Calculated properties

Task: estimate the r2SCAN+rVV10 result for C5H8N4OS (space group P21/c).
Answer: nearest neighbours (H–N) 1.02 Å, nearest neighbours (C–H) 1.08 Å, nearest neighbours (C–O) 1.24 Å, nearest neighbours (C–N) 1.32 Å, nearest neighbours (C–C) 1.36 Å and nearest neighbours (C–S) 1.73 Å

Q: What does r2SCAN+rVV10 give for Hg2AsCl2 (space group C2/m)?
A: The nearest neighbours (As–As) is 2.40 Å, the nearest neighbours (Hg–Cl) is 2.41 Å and the nearest neighbours (Hg–As) is 2.49 Å.

Q: What does r²SCAN give for HfTiMoRh (space group P4mm)?
A: The nearest neighbours (Ti–Mo) is 2.70 Å, the nearest neighbours (Ti–Rh) is 2.77 Å and the nearest neighbours (Hf–Rh) is 2.79 Å.

Q: What does r²SCAN give for ScCuZn3 (space group P21/m)?
A: The nearest neighbours (Zn–Zn) is 2.46 Å, the nearest neighbours (Cu–Zn) is 2.48 Å and the nearest neighbours (Sc–Zn) is 2.81 Å.

Q: What does r²SCAN give for PbTiV2O8 (space group Cc)?
A: The nearest neighbours (V–O) is 1.65 Å, the nearest neighbours (Ti–O) is 1.89 Å and the nearest neighbours (Pb–O) is 2.48 Å.

Q: What does r²SCAN give for La2Zn3In (space group Fmmm)?
A: The nearest neighbours (Zn–Zn) is 2.61 Å, the nearest neighbours (Zn–In) is 2.73 Å, the nearest neighbours (La–Zn) is 3.24 Å and the nearest neighbours (La–In) is 3.35 Å.

Task: estimate the r²SCAN result for LaMg2Ag3 (space group P4/mmm).
Answer: nearest neighbours (Mg–Ag) 2.84 Å and nearest neighbours (La–Ag) 3.32 Å

Q: What does r²SCAN give for La2Cu7Al (space group P-4m2)?
A: The nearest neighbours (Cu–Cu) is 2.43 Å, the nearest neighbours (Cu–Al) is 2.47 Å and the nearest neighbours (La–Cu) is 3.16 Å.

Q: What does r2SCAN+rVV10 give for Tl2InGaBr6 (space group R-3)?
A: The nearest neighbours (In–Br) is 2.68 Å, the nearest neighbours (Ga–Br) is 2.97 Å and the nearest neighbours (Tl–Br) is 3.33 Å.

Task: estimate the r²SCAN result for Ti8Al4C3O (space group P-3m1).
Answer: nearest neighbours (Ti–C) 2.09 Å, nearest neighbours (Ti–O) 2.13 Å and nearest neighbours (Ti–Al) 2.79 Å

Task: estimate the r²SCAN result for CaGa2Si2 (space group P-3m1).
Answer: nearest neighbours (Ga–Si) 2.46 Å and nearest neighbours (Ca–Si) 3.05 Å

Task: estimate the r2SCAN+U+rVV10 result for Rb2PbNiCl6 (space group Fm-3m).
Answer: nearest neighbours (Ni–Cl) 2.40 Å, nearest neighbours (Pb–Cl) 2.80 Å and nearest neighbours (Rb–Cl) 3.68 Å